First-principles data

GeSi₅ (#31), (010) face, 11.6 Å film, hydrogen-capped by MS0 -> ionization potential (IP) 5.12 eV
Ca₂V₂O₇ (#12), (110) face, 5.6 Å film by r²SCAN -> ionization potential (IP) 7.08 eV
SiSn (#5), (100) face, 13.2 Å film, hydrogen-capped by r2SCAN+rVV10 -> ionization potential (IP) 4.80 eV
ZnTe (#136), (100) face, 7.4 Å film by r²SCAN -> ionization potential (IP) 5.35 eV; vs measured: ZnTe (cubic): ionisation energy = 5.76 eV (298 K, photoelectric threshold)
SrRuFeO6 (P312), (11-20) surface, 5.0 Å film by r²SCAN -> ionization potential (IP) 5.99 eV
Cs2TiF4Cl2 (C2/m), (010) surface, 6.9 Å film by r²SCAN -> ionization potential (IP) 7.33 eV
InAl2PSb2 (P3m1), (11-20) surface, 10.7 Å film by r2SCAN+SOC -> ionization potential (IP) 4.95 eV
MgBeZn₂O₄ (#121), (100) face, 8.8 Å film by BEEF-vdW -> ionization potential (IP) 6.42 eV
BiF₃ (#62), (100) face, 9.8 Å film by AM05 -> ionization potential (IP) 7.37 eV
Cu₂MoSe₄ (#121), 2D sheet, 1 layer by HSE12s -> ionization potential (IP) 5.94 eV
Sr2Bi2O2Te3 (C2/m), (010) surface, 8.5 Å film by HISS+SOC -> ionization potential (IP) 4.75 eV
Pb₄CdS₅ (#87), (001) face, 11.7 Å film by DFT-LDA -> ionization potential (IP) 4.82 eV
Hf₂ZrSe₆ (#12), 2D sheet, 1 layer by r2SCAN+D3(BJ) -> ionization potential (IP) 5.92 eV
MgPb2SSe2 (Imm2), (100) surface, 8.1 Å film by GGA-PBEsol -> ionization potential (IP) 4.68 eV
Cs₂LiSb (#63), (010) face, 17.5 Å film by HISS -> ionization potential (IP) 2.54 eV
BiTe2 (C2/m), sheet, 3 layers by HISS -> ionization potential (IP) 4.94 eV